First-principles data

| Formula | Symmetry | Case | Theory | Remark | Result |
|---|---|---|---|---|---|
| Ge4Te3SSe4 | P1 | - | EV93 | - | theoretical band-gap energy 0.96 eV |
| ordered CdS0.625Te0.375 | Cm | neutral V_Te center (site 3 of 3), 32-atom cell, from the pure elements | DFT (PBEsol) | - | formation energy E_f 1.90 eV |
| NbSn3S8 | P3m1 | Sb_S center (site 3 of 8), 1 in 24 | HSE06+D3(BJ) | - | density of electronic states g(E) within roughly 0.4 eV on either side of the Fermi level 0.245 states/eV per atom |
| Mg5Pd4Ni | P4/mmm | Pt_Pd center (next to 8 Mg, 1 Ni and 5 Pd), 1 in 16 | r2SCAN meta-GGA | - | unit-cell parameter a 3.035 angstrom; c-axis lattice parameter 16.58 angstrom; average nearest-neighbor distance at the 14-coordinate dopant site 2.892 angstrom; relative change in volume per atom -0.116 % |
| ordered K0.5Na0.5TaO3 | Fm-3m | Ca_Na center, 1 in 4 | rSCAN | doubtful: it includes the strain energy of another functional's geometry | ΔE_sub -1.77 eV |
| MgSc3Pd2 | P4/mmm | (110) surface, 7.1 Å film | HSE06 hybrid DFT | doubtful | density of electronic states g(E) within roughly 0.2 eV on either side of the Fermi level 0.739 states/eV per atom |
| Na2H4AlO4Cl | P4/nmm | N_O center, 1 in 16 | MS1 | - | theoretical energy gap between occupied and unoccupied states 2.475 eV |
| ordered Mg0.5Zn0.5Al2O4 | R3m | neutral V_Zn center, 56-atom cell | DFT (PBEsol) | - | total spin magnetic moment of the cell 2.001 μB; largest on-site spin moment 0.186 μB |
| TaWMo4Al2 | R-3m | - | DFT (PBEsol) | - | density of electronic states g(E) within roughly 0.2 eV on either side of the Fermi level 0.871 states/eV per atom; Voigt–Reuss–Hill shear modulus 67.85 GPa; E_Hill 185.0 GPa; elastic stiffness coefficient c11 351.0 GPa; elastic stiffness coefficient c12 176.1 GPa; elastic stiffness coefficient c13 149.4 GPa |
| Ta6VC7 | R-3m | - | HSE06 hybrid DFT | - | formation energy per atom -0.70 eV/atom |
| LaYNiCu | F-43m | (110) surface, 9.8 Å film | DFT-LDA | - | WF 3.05 eV |
| Pd2NiZn | Fm-3m | - | DFT (PBEsol) | - | largest on-site spin moment 0.489 μB |
| CsK2YbP2O8 | P-3m1 | neutral V_K center, 28-atom cell, from the pure elements | DFT (PBEsol) | doubtful: the result may have an error that comes from the set-up or the analysis | formation energy E_f 4.71 eV |
| Ca2MgSe3 | Immm | - | PBEsol+D3(BJ) | - | hole effective mass mh* harmonically averaged over directions 0.406 m_e |
| ordered AlTeBr0.5I0.5 | P1 | - | r2SCAN+rVV10 | - | hole effective mass mh* harmonically averaged over directions 0.713 m_e |
| ordered Cd0.5Zn0.5O | Cmmm | neutral V_O center (next to 2 Zn), 32-atom cell, from the pure elements | SevenNet-l3i5+D3(BJ) (machine-learned potential) | - | formation energy E_f 3.30 eV |